Simulation summary

r2SCAN with the gap of HSE06, with independent particles gives cubic gallium nitride a largest principal refractive index at 532 nm of 2.34.